Simulation summary

crystal & symmetry & case & theory & result \\
\hline
GaAlGeO5 & P-1 & no spin & r2SCAN+U & density 5.04 g/cm³ \\
α-NaFeO2-type BiKSe$_2$ & - & - & r2SCAN+rVV10 & density 5.63 g/cm³; cohesive energy 3.15 eV/atom \\